LiCu$_{3}$ (Pm$\bar{3}$m, #221) by DFT-HSE06 → longitudinal wave speed c$_{L}$ in a polycrystal 4.389 km/s, v$_{t}$ (polycrystal) 2.263 km/s, Debye characteristic temperature from elastic data 327.8 K
Ba$_{3}$FeSn$_{2}$O$_{9}$ (P$\bar{3}$m1, #164), P = 5 GPa by DFT-PBEsol → volume per atom 13.0 Å³/atom
Zr$_{4}$SiN$_{5}$ (R$\bar{3}$m, #166), P = 6 GPa by DFT-r2SCAN → volume per atom 11.0 Å³/atom
BiAt$_{3}$ (R$\bar{3}$, #148) by rev-vdW-DF2 → ΔE$_{f}$ -0.54 eV/atom